Compound & Symmetry & Method & Result \\
\hline
ordered Li$_2$Si$_{0.5}$Ge$_{0.5}$O$_3$ & Cm & DFT-PBEsol & smallest interatomic separation 1.609 angstrom \\
HfScW2VMo & Cm & SCAN & DOS within ~0.4 eV of E$_F$ 1.136 states/eV per atom \\